[r2SCAN] Pr3Co3Ga (Cmcm): elastic constant (C11) = 118 GPa, elastic constant (C12) = 51.6 GPa, elastic constant (C13) = 48.8 GPa, elastic constant (C22) = 81.2 GPa, elastic constant (C23) = 58.4 GPa, elastic constant (C33) = 93.2 GPa
[r2SCAN] Rh4Zn3In (R-3m, No. 166): elastic constant (C11) = 309 GPa, elastic constant (C12) = 135 GPa, elastic constant (C13) = 121 GPa, elastic constant (C33) = 315 GPa, elastic constant (C44) = 69.6 GPa, elastic constant (C14) = -22.9 GPa
[r2SCAN] Pb2P2S6 (P21/c, No. 14): elastic constant (C46) = -0.9 GPa
[r2SCAN] Y6Zn2S3 (C2/m, No. 12): elastic constant (C44) = 43.4 GPa, elastic constant (C55) = 44.5 GPa, elastic constant (C66) = 43.8 GPa, elastic constant (C15) = -19.5 GPa, elastic constant (C25) = 15.5 GPa, elastic constant (C35) = 1.0 GPa
[r2SCAN] TmCoC2 (Amm2, No. 38): elastic constant (C11) = 242 GPa, elastic constant (C12) = 80.9 GPa, elastic constant (C13) = 100 GPa, elastic constant (C22) = 442 GPa, elastic constant (C23) = 196 GPa, elastic constant (C33) = 364 GPa
[r2SCAN] Ca2Zn6Al (P-3m1, No. 164): elastic constant (C11) = 91.6 GPa, elastic constant (C12) = 40.6 GPa, elastic constant (C13) = 51.3 GPa, elastic constant (C33) = 94.3 GPa, elastic constant (C44) = 26.2 GPa, elastic constant (C14) = 25.0 GPa
[r2SCAN] NiAlIO6 (P42nm, No. 102): elastic constant (C11) = 279 GPa, elastic constant (C12) = 167 GPa, elastic constant (C13) = 124 GPa, elastic constant (C33) = 437 GPa, elastic constant (C44) = 113 GPa, elastic constant (C66) = 177 GPa
[r2SCAN] Y3ZnS2 (Immm, No. 71): elastic constant (C11) = 144 GPa, elastic constant (C12) = 23.0 GPa, elastic constant (C13) = 76.0 GPa, elastic constant (C22) = 187 GPa, elastic constant (C23) = 25.6 GPa, elastic constant (C33) = 138 GPa
[r2SCAN] pseudo-hollandite RbCr5Se8: elastic constant (C11) = 92.4 GPa, elastic constant (C12) = 29.1 GPa, elastic constant (C13) = 30.6 GPa, elastic constant (C22) = 119 GPa, elastic constant (C23) = 30.8 GPa, elastic constant (C33) = 87.2 GPa
[r2SCAN] LaRh2GeN (Cmcm, No. 63): elastic constant (C11) = 209 GPa, elastic constant (C12) = 134 GPa, elastic constant (C13) = 139 GPa, elastic constant (C22) = 250 GPa, elastic constant (C23) = 123 GPa, elastic constant (C33) = 271 GPa
[r2SCAN] V2Zn3 (I4/mmm, No. 139): elastic constant (C11) = 216 GPa, elastic constant (C12) = 32.4 GPa, elastic constant (C13) = 83.3 GPa, elastic constant (C33) = 194 GPa, elastic constant (C44) = 106 GPa, elastic constant (C66) = 21.4 GPa
[r2SCAN] Mg6IrPt5 (P2/m): elastic constant (C46) = 6.6 GPa
[r²SCAN+rVV10] GeSeS (Pmm2, No. 25): elastic constant (C44) = 10.0 GPa, elastic constant (C55) = 7.0 GPa, elastic constant (C66) = 1.3 GPa
[r²SCAN+rVV10] C4H8CuF2N2O2 (P21/c): elastic constant (C44) = 12.8 GPa, elastic constant (C55) = 13.4 GPa, elastic constant (C66) = 9.6 GPa, elastic constant (C15) = -6.8 GPa, elastic constant (C25) = -9.6 GPa, elastic constant (C35) = -6.3 GPa
[r²SCAN+rVV10] NiBSe3 (C2/m, No. 12): elastic constant (C44) = 4.6 GPa, elastic constant (C55) = 7.9 GPa, elastic constant (C66) = 67.3 GPa, elastic constant (C15) = 1.1 GPa, elastic constant (C25) = -1.3 GPa, elastic constant (C35) = 0.7 GPa
[r²SCAN+rVV10] ordered W0.25Mo0.75Te1.5Se0.5 (P-6m2, No. 187): elastic constant (C11) = 146 GPa, elastic constant (C12) = 34.0 GPa, elastic constant (C13) = 11.4 GPa, elastic constant (C33) = 44.9 GPa, elastic constant (C44) = 17.5 GPa
[r2SCAN] HfZrIn2 (P4/mmm): elastic constant (C11) = 184 GPa, elastic constant (C12) = 54.8 GPa, elastic constant (C13) = 75.5 GPa, elastic constant (C33) = 155 GPa, elastic constant (C44) = 83.9 GPa, elastic constant (C66) = 35.4 GPa
[r2SCAN] Y6AuSe5 (C2/m, No. 12): elastic constant (C46) = 19.1 GPa
[r2SCAN] alpha-Ga4GeO8: elastic constant (C46) = -6.3 GPa
[r2SCAN] Y2Rh4InGe3 (P-4m2, No. 115): elastic constant (C11) = 165 GPa, elastic constant (C12) = 133 GPa, elastic constant (C13) = 131 GPa, elastic constant (C33) = 180 GPa, elastic constant (C44) = 38.6 GPa, elastic constant (C66) = 61.7 GPa
[r2SCAN] rocksalt MgS: elastic constant (C11) = 151 GPa, elastic constant (C12) = 44.0 GPa, elastic constant (C44) = 60.2 GPa
[r2SCAN] YMn3Si2 (C2/m, No. 12): elastic constant (C46) = 6.7 GPa
[r²SCAN+rVV10] C23H32O6 (P1, No. 1): elastic constant (C24) = -12.3 GPa, elastic constant (C25) = 0.4 GPa, elastic constant (C26) = -1.7 GPa, elastic constant (C34) = -9.0 GPa, elastic constant (C35) = 0.1 GPa, elastic constant (C36) = 0.0 GPa
[r²SCAN+rVV10] Bi2WO4(TeO3)2 (C2/c, No. 15): elastic constant (C44) = 28.0 GPa, elastic constant (C55) = 35.2 GPa, elastic constant (C66) = 34.9 GPa, elastic constant (C15) = -4.8 GPa, elastic constant (C25) = -1.6 GPa, elastic constant (C35) = 11.4 GPa
[r2SCAN] NaBa4B10O18ClF2 (P21/c): elastic constant (C44) = 22.4 GPa, elastic constant (C55) = 61.3 GPa, elastic constant (C66) = 21.1 GPa, elastic constant (C15) = -4.9 GPa, elastic constant (C25) = 11.7 GPa, elastic constant (C35) = 6.9 GPa
[r²SCAN+U] CrTi2O5 (P-1): elastic constant (C44) = 90.2 GPa, elastic constant (C55) = 103 GPa, elastic constant (C66) = 96.9 GPa, elastic constant (C14) = -8.9 GPa, elastic constant (C15) = -16.7 GPa, elastic constant (C16) = -9.2 GPa
[r2SCAN] Sr2GeN2 (Cmce): elastic constant (C44) = 40.5 GPa, elastic constant (C55) = 25.8 GPa, elastic constant (C66) = 41.9 GPa
[r2SCAN] Ba2EuNbO6 (C2/c): elastic constant (C44) = 29.2 GPa, elastic constant (C55) = 71.2 GPa, elastic constant (C66) = 31.8 GPa, elastic constant (C15) = 1.8 GPa, elastic constant (C25) = 10.9 GPa, elastic constant (C35) = 9.3 GPa
[r²SCAN+rVV10] CuZn2SbSe4 (I-42m) (remark: elastically unstable): elastic constant (C11) = 70.1 GPa, elastic constant (C12) = 50.9 GPa, elastic constant (C13) = 54.1 GPa, elastic constant (C33) = 73.5 GPa, elastic constant (C44) = -36.6 GPa, elastic constant (C66) = 7.7 GPa
[r²SCAN+rVV10] Sr6As3N (P21/c, No. 14): elastic constant (C44) = 25.2 GPa, elastic constant (C55) = 18.3 GPa, elastic constant (C66) = 23.6 GPa, elastic constant (C15) = -1.7 GPa, elastic constant (C25) = -6.3 GPa, elastic constant (C35) = 7.8 GPa
[r²SCAN+U] Sr3Ti2MoO9 (C2/m, No. 12): elastic constant (C11) = 299 GPa, elastic constant (C12) = 107 GPa, elastic constant (C13) = 138 GPa, elastic constant (C22) = 339 GPa, elastic constant (C23) = 113 GPa, elastic constant (C33) = 306 GPa
[r2SCAN] WNiPt2 (I4/mmm, No. 139): elastic constant (C11) = 394 GPa, elastic constant (C12) = 261 GPa, elastic constant (C13) = 241 GPa, elastic constant (C33) = 432 GPa, elastic constant (C44) = 161 GPa, elastic constant (C66) = 188 GPa